Relaxed structures from a DFT study of a Si vacancy near the interface of SiO2 on 4H-SiC(1-100)

They can include metastable forms and reference structures, such as a clean host or a free molecule. Learned potentials proposed many of the starting structures, and made any amorphous part.

A periodic cell (C160H8O138Si223, charge -4), relaxed in HSE06:
529
Lattice="12.3112 10.0772 0 -12.3112 10.0772 0 -0.1149 0.7693 25.09" pbc="T T T"
Si -4.678 5.168 0.201
Si 4.533 5.281 0.191
C -4.538 7.074 0.206
C 7.772 7.069 0.214
C -7.696 7.195 0.165
C 4.616 7.194 0.165
H -9.27 10.028 0.186
H 3.041 10.028 0.182
Si -4.68 15.242 0.211
Si 4.534 15.358 0.192
Si 1.484 5.297 0.335
C 1.498 7.186 0.254
Si 1.485 15.371 0.338
C 1.497 17.263 0.255
Si -1.557 5.148 0.375
C -1.561 7.038 0.381
Si -1.556 15.221 0.381
C -1.561 17.113 0.385
Si 3.033 2.786 1.136
C -3.154 4.541 1.14
Si -6.136 7.771 1.07
Si 6.174 7.77 1.072
Si 3.033 12.861 1.14
C -3.153 14.618 1.145
C -6.232 14.653 1.062
C 6.083 14.655 1.057
Si -3.12 2.696 1.244
Si -0.011 2.65 1.177
C -0.005 4.536 1.187
C 3.04 4.679 1.193
Si -9.246 7.763 1.151
Si -3.089 7.758 1.217
Si -0.025 7.762 1.206
Si 3.064 7.765 1.151
Si 9.221 7.755 1.219
C -9.261 9.63 1.208
C -0.069 9.639 1.207
C 3.051 9.632 1.205
C -6.138 9.655 1.167
C -3.112 9.654 1.193
C 6.179 9.654 1.168
C 9.2 9.651 1.197
Si -0.009 12.723 1.18
Si -6.208 12.768 1.154
Si -3.118 12.771 1.247
Si 6.103 12.768 1.152
C -0.003 14.613 1.191
C 3.042 14.757 1.195
Si -0.025 17.836 1.206
C -0.07 19.715 1.211
C 1.536 2.087 2.037
Si -7.712 10.28 2.037
Si 4.602 10.28 2.033
C -7.755 12.179 2.008
C 1.537 12.165 2.038
C 4.559 12.18 2.007
C -1.562 2.08 2.081
Si -10.804 10.272 2.059
Si -4.642 10.267 2.104
Si -1.58 10.263 2.119
Si 1.508 10.27 2.063
Si 7.671 10.266 2.108
Si 10.729 10.263 2.116
C -4.674 12.163 2.074
C -1.562 12.158 2.081
C 7.639 12.163 2.075
Si -6.195 5.218 2.888
Si -3.126 5.215 2.933
Si 6.115 5.217 2.891
C -6.156 7.116 2.856
C 3.06 7.139 2.926
C 6.155 7.116 2.858
Si -3.125 15.286 2.937
C 3.06 17.215 2.927
Si -0.023 5.205 2.966
Si 3.05 5.254 2.964
C -3.098 7.108 2.956
C -0.02 7.102 2.953
Si -0.022 15.274 2.97
Si 3.05 15.326 2.967
C -3.098 17.184 2.959
C -0.02 17.177 2.954
Si -1.566 2.706 3.847
Si 1.518 2.709 3.827
C -4.663 4.593 3.804
C -1.579 4.591 3.82
C 1.516 4.597 3.846
C 4.59 4.6 3.808
Si -4.641 7.738 3.826
Si 7.667 7.734 3.826
Si -7.7 7.751 3.795
Si 1.518 7.752 3.848
Si 4.608 7.755 3.799
C -10.807 9.634 3.827
C -7.711 9.64 3.806
C -4.644 9.624 3.84
C 1.506 9.637 3.823
C 4.608 9.642 3.795
Si -7.734 12.787 3.809
Si -4.651 12.781 3.843
Si 1.516 12.778 3.835
Si 4.573 12.785 3.811
Si 7.654 12.783 3.841
C -4.665 14.671 3.806
C -1.579 14.667 3.823
C 1.518 14.673 3.848
C 4.593 14.677 3.807
Si 1.519 17.821 3.841
Si -1.558 7.736 3.86
C -1.57 9.622 3.857
C 7.674 9.623 3.851
C 10.742 9.619 3.86
Si -1.562 12.775 3.854
Si -1.559 17.806 3.854
Si -0.026 0.184 4.732
C -0.025 2.081 4.708
Si -9.258 10.261 4.705
Si -6.18 10.262 4.718
Si -3.107 10.256 4.745
Si 3.058 10.258 4.707
Si 6.126 10.262 4.719
Si 9.207 10.259 4.742
C -9.263 12.155 4.696
C -6.196 12.157 4.69
C -3.109 12.157 4.715
C -0.024 12.158 4.711
C 3.052 12.158 4.698
C 6.117 12.157 4.69
C 9.204 12.154 4.714
Si -0.026 10.258 4.754
Si -4.649 5.229 5.596
Si -1.572 5.232 5.61
Si 1.507 5.234 5.63
Si 4.589 5.23 5.594
C -7.708 7.123 5.57
C -4.641 7.116 5.588
C -1.562 7.115 5.614
C 1.514 7.12 5.612
C 4.6 7.122 5.571
C 7.667 7.117 5.59
Si -4.649 15.3 5.599
Si -1.57 15.295 5.615
Si 1.507 15.296 5.635
Si 4.59 15.302 5.594
C -1.564 17.191 5.614
C 1.515 17.196 5.61
C 3.06 9.635 6.445
Si -0.034 2.712 6.487
C -3.106 4.586 6.475
C -0.042 4.594 6.495
C 3.054 4.587 6.487
Si -9.247 7.742 6.486
Si -6.171 7.746 6.479
Si 6.129 7.746 6.481
Si -3.098 7.755 6.511
Si -0.029 7.758 6.532
Si 3.056 7.753 6.505
C -9.264 9.632 6.473
C -6.18 9.632 6.477
C -3.106 9.636 6.475
C -0.029 9.63 6.497
C 6.135 9.632 6.478
C 9.216 9.633 6.499
Si -9.266 12.782 6.472
Si -6.178 12.778 6.468
Si -3.085 12.772 6.511
Si -0.034 12.764 6.511
Si 3.029 12.771 6.491
Si 6.118 12.778 6.468
Si 9.208 12.783 6.494
C -6.192 14.667 6.462
C -3.109 14.672 6.479
C -0.041 14.67 6.498
C 3.059 14.673 6.49
C 6.123 14.667 6.462
Si -3.106 17.821 6.496
Si -0.029 17.814 6.512
C -0.029 19.705 6.494
C 1.498 2.076 7.347
C -7.722 12.152 7.318
C -4.646 12.155 7.347
C 4.59 12.153 7.322
C 7.664 12.155 7.346
C -1.561 2.085 7.387
Si 1.505 10.242 7.433
Si -10.803 10.261 7.374
Si -7.718 10.258 7.354
Si -4.624 10.255 7.382
Si 4.575 10.251 7.365
Si 7.67 10.262 7.372
Si 10.752 10.265 7.396
C -1.562 12.162 7.393
C 1.5 12.153 7.355
Si -1.554 10.247 7.461
C -6.165 7.116 8.239
C 6.142 7.116 8.242
Si -6.191 15.302 8.237
Si 6.123 15.303 8.237
Si -3.105 5.234 8.261
Si -0.051 5.249 8.287
Si 3.057 5.227 8.28
C -3.107 7.093 8.261
C -0.039 7.117 8.289
C 3.068 7.087 8.266
Si -3.1 15.309 8.267
Si -0.05 15.287 8.297
Si 3.052 15.304 8.284
C -3.109 17.207 8.259
C -0.038 17.195 8.283
C 3.071 17.204 8.259
Si 1.486 2.704 9.117
C -4.656 4.587 9.089
C 1.489 4.584 9.138
Si -7.684 7.735 9.134
Si 4.605 7.743 9.137
Si -4.619 7.762 9.144
Si 7.669 7.752 9.144
C -10.813 9.624 9.145
C -7.726 9.618 9.113
C -4.657 9.64 9.146
C -1.675 9.59 9.1
C 1.626 9.577 9.068
C 4.623 9.62 9.124
C 7.693 9.637 9.138
Si -7.713 12.78 9.075
Si -4.627 12.775 9.125
Si 4.574 12.773 9.082
Si 7.657 12.785 9.12
C -4.66 14.672 9.086
C 1.513 14.686 9.127
Si 1.515 17.81 9.147
Si -1.56 2.722 9.179
C -1.585 4.602 9.202
C 4.608 4.585 9.161
Si -1.572 7.821 9.192
Si 1.499 7.811 9.165
C 10.758 9.633 9.166
Si 1.435 12.74 9.159
Si -1.505 12.757 9.219
C -1.606 14.702 9.194
C 4.611 14.672 9.157
Si -1.583 17.816 9.178
C -9.262 12.119 9.894
C -6.204 12.146 9.944
C 3.053 12.121 9.897
C 6.11 12.147 9.948
Si -9.255 10.224 9.994
Si 3.001 10.207 9.982
Si -6.182 10.261 9.979
Si -3.03 10.262 10.026
Si 6.128 10.262 9.979
Si 9.22 10.274 10.035
C -3.116 12.159 10.012
C 9.197 12.155 10.006
C -0.015 2.086 10.085
C -0.015 12.359 10.109
Si -0.024 20.342 10.068
Si -4.661 5.244 10.831
Si -4.66 15.309 10.83
Si 1.474 5.258 10.903
C -7.644 7.113 10.916
C -4.628 7.137 10.929
C 1.502 7.129 10.943
C 4.656 7.114 10.926
C 7.676 7.136 10.926
Si 1.466 15.295 10.904
C 1.517 17.203 10.923
Si 4.643 5.226 10.968
Si -1.593 5.283 11.008
C -1.599 7.157 10.994
Si -1.587 15.32 11.007
Si 4.639 15.293 10.967
C -1.604 17.229 10.984
Si -9.278 12.778 11.586
Si 3.008 12.757 11.587
C 3.029 4.58 11.723
C -6.178 9.679 11.747
C 6.14 9.682 11.746
Si 6.054 12.749 11.698
Si -6.237 12.751 11.69
C 3.03 14.663 11.731
C -3.19 4.564 11.767
Si 3.081 7.712 11.765
Si -6.129 7.807 11.814
Si 6.162 7.811 11.809
C -9.238 9.564 11.776
C 3.064 9.57 11.788
C -3.088 9.707 11.838
C 9.221 9.696 11.827
Si -3.085 12.751 11.776
Si 9.205 12.767 11.774
C -6.109 14.627 11.839
C -3.196 14.641 11.769
C 6.206 14.626 11.839
Si -0.032 17.833 11.796
Si 3.11 17.765 11.755
Si -0.014 2.743 11.89
C -0.047 4.615 11.894
Si -3.115 7.845 11.858
Si -0.046 7.827 11.862
Si -0.021 12.802 11.853
C -0.05 14.751 11.949
Si -3.139 17.895 11.853
C -0.021 19.702 11.868
C -0.023 9.55 12.225
C 1.613 2.041 12.627
Si -7.717 10.278 12.624
Si -4.646 10.334 12.644
Si 4.568 10.274 12.625
Si 7.639 10.336 12.647
C 1.602 12.139 12.637
C -7.799 12.167 12.566
C -4.711 12.203 12.618
C 4.509 12.171 12.579
C 7.601 12.201 12.618
C -1.577 2.082 12.689
Si -10.741 10.219 12.658
Si 1.531 10.226 12.706
C -1.578 12.186 12.709
Si -1.519 10.304 12.821
Si 10.761 10.293 12.769
O -3.617 4.939 13.124
O -3.623 15.025 13.128
O 3.275 6.913 13.222
O 3.285 17.002 13.212
O -0.139 6.994 13.312
O -0.077 17.215 13.315
Si 2.975 5.33 13.421
O -5.932 7.502 13.45
O 6.385 7.508 13.445
Si 2.978 15.408 13.426
O -3.347 7.569 13.498
Si -5.159 14.519 13.489
Si 7.153 14.522 13.486
O -3.337 17.65 13.493
Si 0.072 5.438 13.582
Si 0.083 15.608 13.597
H -1.636 2.483 13.709
H -1.644 12.607 13.719
O 2.119 2.503 13.916
O 2.104 12.676 13.91
O -5.01 12.915 13.863
O 7.32 12.914 13.86
H -7.699 9.834 14.034
H 4.686 9.834 14.03
Si -8.555 12.854 14.086
Si 3.737 12.864 14.093
O 1.558 5.198 14.174
O -10.588 9.72 14.201
O -4.746 9.735 14.169
O 7.619 9.733 14.171
O 1.563 15.372 14.198
O 3.99 4.397 14.307
Si -4.654 8.115 14.304
Si 7.654 8.107 14.302
O 1.984 9.891 14.283
O 3.996 14.491 14.319
O 10.831 9.85 14.362
O -1.716 10.006 14.481
O -0.913 4.96 14.787
O -5.667 5.113 14.838
O -5.679 15.199 14.835
O -0.91 15.218 14.825
O -8.133 12.166 15.467
O 4.155 12.171 15.476
Si 1.788 9.089 15.639
Si 1.767 19.083 15.635
O 2.799 17.827 15.737
O 2.766 7.776 15.764
O 0.235 8.653 15.838
O -4.636 7.84 15.911
O 7.654 7.834 15.906
Si -1.165 9.482 15.885
Si -1.12 19.489 15.875
O 0.247 18.611 15.957
Si 6.104 15.233 16.345
Si -6.22 15.254 16.343
Si -0.989 4.641 16.355
O 5.062 6.428 16.447
O -1.259 13.173 16.443
Si -0.964 14.763 16.362
O -1.325 3.063 16.503
O -7.227 6.416 16.453
O -2.346 18.743 16.592
O -2.306 8.646 16.669
O -10.017 10.1 16.728
Si -8.314 7.533 16.812
Si 3.974 7.552 16.816
O 11.506 10.668 16.83
O 2.259 10.085 16.857
O -0.83 10.681 16.923
Si -8.121 12.925 16.887
Si 4.186 12.921 16.897
O -6.845 13.884 16.94
O 5.475 13.868 16.939
O 2.94 3.849 17.108
O -2.196 5.431 17.068
O -7.675 9.03 17.079
O 4.631 9.04 17.095
O 2.955 13.943 17.13
O -2.19 15.496 17.108
O 0.423 4.898 17.152
O -4.9 5.251 17.246
Si -3.783 8.345 17.222
Si 8.509 8.349 17.21
O 0.445 15.011 17.169
O -4.908 15.352 17.242
Si -0.619 2.009 17.492
Si -0.615 12.128 17.491
O 0.93 2.404 17.723
Si -8.71 10.159 17.688
Si 3.607 10.161 17.741
O 0.936 12.507 17.749
Si 1.518 3.909 17.84
O -8.121 11.655 17.905
O 4.198 11.662 17.927
Si 1.529 14.008 17.856
Si -3.523 5.524 17.983
O -4.52 9.626 17.972
O 7.8 9.636 17.962
Si -3.534 15.604 17.992
O 3.269 7.128 18.224
O 3.269 17.197 18.209
O -3.65 7.124 18.328
O -3.643 17.215 18.315
O -1.261 2.122 18.963
O -1.284 12.311 18.95
O -3.434 4.36 19.137
O -9.108 9.615 19.167
O 3.278 9.617 19.239
O -3.473 14.451 19.155
O 1.792 4.313 19.382
O 1.803 14.416 19.397
Si -8.967 8.039 19.538
Si -4.294 10.204 19.497
Si 8.016 10.204 19.497
Si 3.363 8.029 19.562
O -2.724 9.812 19.649
O 9.586 9.804 19.655
O -4.435 11.867 19.787
O 7.883 11.866 19.782
O -7.496 7.793 20.147
O 4.828 7.733 20.168
Si -3.776 13.335 20.319
Si 8.547 13.337 20.307
O -0.596 8.2 20.367
O -0.604 18.271 20.365
O 2.097 7.643 20.466
O -5.301 9.323 20.477
O 7.004 9.318 20.463
Si -1.045 12.285 20.545
O 2.09 17.725 20.454
Si -1.039 2.176 20.56
Si -1.631 9.405 20.759
Si -1.642 19.468 20.773
Si 1.201 4.355 20.882
Si 1.204 14.44 20.892
O 0.177 3.113 21.049
O -0.782 10.762 21.043
O -2.422 2.81 21.099
O 0.409 5.768 21.05
Si 0.632 7.376 21.075
Si -6.208 8.081 21.073
Si 6.111 8.071 21.08
O 11.518 10.74 21.092
O -2.432 12.892 21.111
O 0.174 13.206 21.056
O 0.408 15.851 21.067
Si 0.629 17.456 21.076
O -5.391 6.687 21.252
O 6.948 6.692 21.268
O -4.55 14.264 21.445
O 7.775 14.277 21.424
O 2.429 4.162 21.956
O -2.611 8.985 21.964
O 9.68 8.958 21.963
O 2.433 14.241 21.962
Si -4.514 5.66 22.167
Si -4.511 15.725 22.184
O -3.077 6.443 22.342
O -3.066 16.493 22.368
O -6.834 8.355 22.529
O 5.486 8.364 22.532
O 0.646 7.908 22.585
O 0.644 17.999 22.581
Si -2.93 7.897 23.082
O -9.37 8.99 23.143
O 2.942 8.989 23.142
Si -2.931 17.955 23.093
Si 2.74 4.521 23.509
Si 2.742 14.598 23.514
Si -7.832 8.939 23.636
Si 4.48 8.94 23.636
O -4.985 5.475 23.718
Si 1.414 8.801 23.672
O -11.543 10.311 23.708
O 0.763 10.306 23.7
O -7.33 10.499 23.746
O -4.994 15.548 23.73
Si 1.414 18.881 23.675
O 4.091 5.428 23.765
O 4.981 10.501 23.751
O 4.093 15.506 23.766
O 1.457 5.431 23.92
O -4.304 8.236 23.917
O 8.007 8.227 23.925
O 10.498 10.946 23.916
O -4.656 10.983 23.879
O -1.814 10.953 23.912
O 7.658 10.978 23.878
O 1.459 15.511 23.923
H -1.622 5.507 24.051
O -1.659 8.111 24.063
H -1.619 15.582 24.057
O -1.657 18.186 24.067
Si -0.327 1.039 24.594
O 2.858 3.272 24.573
Si -0.327 11.117 24.592
Si -6.13 11.198 24.576
Si 6.184 11.196 24.577
Si -3.235 11.288 24.629
Si 9.076 11.284 24.63
O 2.861 13.349 24.576
O -0.092 2.655 24.784
O -0.089 12.733 24.783
O -6.348 12.805 24.759
O 5.972 12.803 24.759
O -3.226 12.908 24.83
O 9.088 12.904 24.831
